1. HgTe₂Zn(110) surface [#122], top layer Te, then HgZn, from the bulk band edges: r2SCAN+rVV10 ionization energy 5.20 eV
2. chalcopyrite AgGaS₂(102) surface, top layer S, then Ag₂Ga₂S₂, from the bulk band edges: r²SCAN ionization energy 6.06 eV
3. MgNa₂Sn(101̄0) surface [#194], top layer half a plane of Mg, then Na₂Sn, from the bulk band edges: r²SCAN ionization energy 2.76 eV
4. Cu₂S₃Ti(100) surface [#12], top layer Cu, then S, from the bulk band edges: HSE ionization energy 5.26 eV